DFT results

r2SCAN run on Y15Ga3TeS11 (#1), (-231) face finished: surface energy = 0.71 J/m2
HSE06+D3 run on AgCuCdSiTe4 (#82) finished: calculated least direct gap = 1.32 eV, calculated band gap with spin-orbit coupling = 1.09 eV, density = 6.04 g/cm³, energy above competing phases = 10 meV/atom
r2SCAN+rVV10 run on BaLu2Te4 (#62) finished: net magnetic moment = 0.00 μB/atom
r2SCAN+rVV10 run on Ga5As3S3 (#33) finished: formation energy = -0.59 eV/atom
r2SCAN run on LiCoC4O4 (#215), (111) face, treated as non-magnetic finished: surface energy = 0.21 J/m2
r2SCAN+rVV10 run on (CO2)(TeF6) (#2), (001) face finished: surface energy = 0.10 J/m2
r2SCAN run on Mn2Co5Si12 (P4/mmm), neutral Mn vacancy finished: change of the net moment by a vacancy = 3.66 μB
r2SCAN run on PrIr4Hg2B2 (#162) (remark: 4f moments left out) finished: net magnetic moment = 0.00 μB/atom
HSE06 run on Y11HfGe6Se6 (#5) finished: calculated band gap = 0.00 eV
r2SCAN run on CaBi2O6 (#87) finished: bulk modulus = 71 GPa
r2SCAN+rVV10 run on EuCu16Cd7Sn8Te24S8 (#8) finished: formation energy = -0.33 eV/atom
r2SCAN run on PaSc5C5 (#8) finished: bulk modulus = 119 GPa